When VS3 [P2_1/m] is calculated with r2SCAN+rVV10, the nearest neighbours (S–S) is 1.99 Å and the nearest neighbours (V–S) is 2.40 Å. When ordered Mg0.25Cd0.5Zn0.25Te [I-4] is calculated with r2SCAN+rVV10 and r2SCAN, the mean longitudinal polar phonon is 23 meV.